r2SCAN+rVV10 run on SiMe3(NHSiMe3) adsorbed on bare Ru(0001), molecular adsorption, coverage 0.99 nm⁻² (remark: this method missed its lab check; at best metastable, as a reacted form is lower in r2SCAN+rVV10) finished: adsorption energy (negative if bound) = -1.06 eV
ωB97M(2) with measured sublimation enthalpies and rev-vdW-DF2's formation energy of the solid run on reaction NiCp(NO)(g) + 2 SiH4(g) → NiSi2(s) + 1/3 CpH(g) + 2/3 C2H2(g) + HCN(g) + CO(g) + 13/3 H2(g) (remark: the same calculation in ωB97M-V missed its lab check) finished: ΔH_rxn(298 K) = -0.15 eV
B2GP-PLYP-D3(BJ)//ωB97X-D3(BJ) run on gaseous Rh(iPr-amd)(CO)2, name: dicarbonyl(N,N'-diisopropylacetamidinato)rhodium (remark: not checked against measurements) finished: vertical ionization energy = 7.61 eV, IP_ad = 7.30 eV, adiabatic electron affinity (EA_a) = 0.48 eV, first VDE of the corresponding monoanion = 1.50 eV
RPBE at r2SCAN's lattice run on β-Si3N4 in #176, carbon-on-silicon substitution adjacent to hydrogen at an interstitial site, charge -1, Cs symmetry, local vibrational mode: the 3rd highest of 4 found about its light atoms, a bend or wag of H across its bond to C (remark: the defect has a further local mode, which wasn't calculated) finished: harmonic wavenumber ν̃ = 1371 cm⁻¹
transition-state theory on r2SCAN+rVV10 run on OH-terminated a-WO3 (4.1 OH/nm²) as a model for tungsten native oxide, reaction HfI4 → HfI3* + I*, cell footprint 1.46 nm², gas pressure set to 10 Pa (remark: this method missed its lab check on sticking probabilities; from a constrained structure, not a true saddle; one patch of a glass that a learned potential made; the product can fall back, so it assumes a further step that takes 1 s; with estimated vibrations) finished: log10(net TOF / s⁻¹) at 150 °C, without competing reactions = 0.1, log10(net TOF / s⁻¹) at 250 °C, without competing reactions = -2.5, log10(net TOF / s⁻¹) at 350 °C, without competing reactions = -4.5, log10(net TOF / s⁻¹) at 450 °C, without competing reactions = -5.9
r²SCAN run on beta-Ga2O3, oxygen divacancy, O sites: CN = 3 to Ga, d_avg = 1.87 Å, and CN = 3 to Ga, d_avg = 1.87 Å, M = 1 μB (q = +1), 0 μB (q = 0), metastable at q = +1 (remark: one charge is never the lowest (negative U); the host also self-traps holes; such energies were too low in their lab check) finished: vertical emission energy for radiative hole capture at charge state 0 = 0.15 eV, E_abs for hole photoemission to the valence band from q = +1 (vertical) = 2.35 eV
r2SCAN+rVV10 run on wurtzite AlN with 25% Ca and 12.5% Ta on the cation sublattice, stress-free, Al30Ca12Ta6N48 SQS supercell, one configuration, monodomain (remark: not checked against measurements) finished: piezoelectric constant e33 = 2.19 C/m², piezoelectric constant e31 = -0.42 C/m², piezoelectric constant e15 = -0.30 C/m², e31,f = -1.92 C/m²
r²SCAN run on interstitial H in amorphous In-Ga-Zn oxide (In:Ga:Zn = 1:4:1), charge +1, as a hydroxyl whose O is bonded to Ga at 1.89 Å, In at 2.35 Å, Zn at 2.38 Å, with the next O 2.35 Å from H (remark: a learned potential made the glass; this method's wavenumbers just missed their lab check) finished: harmonic O-H stretching frequency = 3692 cm⁻¹, d(O–H) = 0.970 Å, QTAIM charge of H = 0.60 e
RPBE-D3//r2SCAN+rVV10 run on CF2 adsorbate on a clean Cu2O(111) substrate, molecular adsorption, coverage 0.81 nm⁻² (remark: not checked against measurements; at best metastable, as a reacted form is lower in r2SCAN+rVV10) finished: adsorption energy (negative if bound) = -1.63 eV
r²SCAN run on B_Si substitutional defect at the (011) twin boundary of MnP-type NiSi, solute coverage of 1.51 nm⁻² finished: nearest-neighbour B–Ni spacing (minimum) = 2.06 Å, nearest-neighbour B–Si spacing (minimum) = 2.44 Å, boron solute charge by Bader partitioning = -0.18 e, GB expansion along the plane normal, referenced to the clean GB = -0.10 Å
RPBE on rescaled rev-vdW-DF2 geometries run on S_Al in Al(111) (site depth 4.7 Å) (remark: the same calculation in rev-vdW-DF2 missed its lab check on pure metals) finished: substitutional formation energy E_f (μ_S from gaseous H2S minus H2, μ_Al from bulk solid Al) = 0.86 eV
HSE06 on r2SCAN+rVV10 geometries run on (Al, Ta) co-doped monoclinic Hf0.5Zr0.5O2 (P21/c) with 12.5% Al and 12.5% Ta on the cation sites, σ = 0, single SQS configuration, Hf12Zr12Al4Ta4O64 (remark: not checked against measurements) finished: HOMO energy relative to the polar Pca2_1 phase, anion-aligned = 0.01 eV, anion-aligned conduction band edge, with the polar Pca21 phase's conduction band edge as zero = -0.25 eV
optB88-vdW//rev-vdW-DF2 run on AlCpCl2 adsorbed on Al/Ni-terminated NiAl(110) (remark: the same calculation in rev-vdW-DF2 missed its lab check) finished: adsorption energy E_ads (negative = bound) = -1.77 eV, reaction energy to form it from solid aluminum and gaseous CH4, HCl and H2 = 1.65 eV
HSE06 on r2SCAN geometries run on amorphous In-Ga-Zn oxide (In:Ga:Zn = 2:2:1), O atom (bonded to 1 In, 2 Ga and 1 Zn; 4.00 Å from the defect) at interstitial H (charge -1; as H on metal; nearest metals Ga at 1.8 Å, Zn at 1.9 Å, In at 2.0 Å, Ga at 3.3 Å and Zn at 3.7 Å) (remark: such values missed their lab check; a learned potential made the glass; usually not the lowest form at this charge) finished: NQCC C_Q for ¹⁷O = 4.56 MHz
scalar-relativistic MP2 run on Mg + Zr system (two neutral atoms in free space), head-on approach along the lowest potential curve found, at the stated c.m. energy (remark: not checked against measurements) finished: minimum interatomic separation R_min in a collision at 3000 eV = 0.3253 Å
ωB97X-D3(BJ) run on gaseous SnMe3(NEt2)⁻, doublet, anion of: (diethylamido)trimethyltin (remark: the ion is at best metastable) finished: charge on the Sn atom from Hirshfeld population analysis (HPA) = 0.28 e, least positive Hirshfeld charge on one methyl ligand = -0.31 e, most positive Hirshfeld partial charge among the CH3 ligands = -0.25 e, diethylamido (NEt2) Hirshfeld group charge = -0.47 e, Hirshfeld spin on Sn = 0.47, lowest methyl ligand spin population (Hirshfeld) = 0.01
PBEsol (partly with r2SCAN force constants) + T-matrix and Boltzmann transport run on 4H-SiC in #186, antimony-on-silicon substitution, 4H, hex. Si site, net charge +1, 1E+20 defects/cc, excl. free-carrier scattering, orientation avg. (remark: the same calculation in r2SCAN missed its lab check on dopants that give free carriers; the defect's scattering is probably a little low; from a small supercell, whose images affect the defect strongly) finished: phonon thermal conductivity at 300 K with mean free paths limited to 20 nm by boundary scattering = 25.2 W/(m·K), phonon thermal conductivity at 300 K with mean free paths limited to 100 nm by boundary scattering = 53.0 W/(m·K), phonon thermal conductivity at 300 K with mean free paths limited to 1000 nm by boundary scattering = 85.0 W/(m·K)
r2SCAN+rVV10 run on polar orthorhombic (Pca21) Hf0.5Zr0.5O2 with Ti on 6.25% of the cation sites, (001) film at +1% biaxial strain, one quasi-random Hf15Zr15Ti2O64 cell, uniform polarization reversal with the polar and spacer layers swapping roles (remark: this method missed its lab check; real films switch at far lower fields) finished: forward-switching intrinsic Ec, from the steepest gradient of the energy–polarization path = 22.9 MV/cm, Ec (intrinsic, max. path slope, backward) = 22.5 MV/cm
rev-vdW-DF2 run on α-cristobalite SiO2(101) with a single-silanol density of 4.9 nm⁻², band of the antisymmetric C-H stretch of CH3 bonded to N (the higher in wavenumber of 2 such; 2 modes per cell) at the reacting site after the step O-H* + SiMe2(NMe2)2 → O-SiMe2(NMe2)* + HNMe2, in-plane cell area of 1.6 nm² (remark: the product may have lower forms) finished: mean bond length ⟨r⟩ of the stretching bonds = 1.100 Å
ωB97M-V//ωB97X-D3(BJ) run on dipolar dissociation (DD) channel e⁻ + Ti(O)H2 → H⁻ + [Ti(O)H]⁺ + e⁻ (gas phase) (remark: not checked against measurements) finished: thermochemical threshold at 0 K = 9.56 eV
r²SCAN run on Ag in #225, In_Ag at the unstable stacking fault along the 1/6[11-2] slip path on (111) (remark: not checked against measurements) finished: segregation energy at the site closest to the fault plane (negative = bound) = -0.024 eV, change in fault energy per 1% of sites, estimated for a dilute random solid solution = -0.1 mJ/m²
GGA-PBEsol run on perovskite (SrTiO3)_4 containing 3 substitutional Ba at Sr positions, lowest arrangement found, (001) film at 0% biaxial strain, space group Pm, pseudocubic axes a ≤ b, single domain at 0 K and fixed strain (remark: the same calculation in r2SCAN+rVV10 missed its lab check; functionals disagree over twofold along one direction; for one orientation of the dopants; the cell is polar, so this may be a frozen ferroelectric's response; omits the quantum motion that keeps real SrTiO3 non-polar) finished: average static permittivity ⟨εs⟩ = 79.0, out-of-plane ε(0) = 78.9, a-axis static dielectric constant = 79.0, static dielectric constant along b = 79.0, c-axis static κ = 78.9
HSE run on O_i in a-In-Ga-Zn-O (In:Ga:Zn = 4:1:1), at a site where it rests at charge 0 as a peroxide ion, with O bonded to In at 2.15 Å, In at 2.37 Å, and O bonded to In at 2.15 Å, In at 2.28 Å, In at 2.38 Å, Fermi level at the conduction band minimum, against ½O2 (remark: a learned potential made the glass; not checked against measurements, and a related check on crystals missed; a single hole may be bound too weakly; one site in one model) finished: E_f (q = -1) = 0.90 eV
r2SCAN+rVV10 run on AlN(10-10) clean surface, reaction Zn (adatom) + Al (top layer) → Zn (top layer) + Al (adatom) (incorporation of an adatom), A = 1.23 nm² per surface cell (remark: not checked against measurements) finished: incorporation energy (negative if favourable) = 1.56 eV